Simulation summary

According to rev-vdW-DF2, an ordered monolayer of the phosphonic acid C11H25O4P (R-PO(OH)2 → RPO3H* + H*, R = 11-hydroxyundecyl, H* on a surface anion) on clean wurtzite ZnO(10-10) (remark: this kind of calculation missed its lab check; at one density or more, a proton has passed between the heads, so the equation gives their average form; at one density or more, protons moved, so the layer isn't quite the equation's product) has a SAM packing density with the lowest energy per adsorbate (2.39 vs 2.98 vs 3.98) of 2.98 molecules/nm².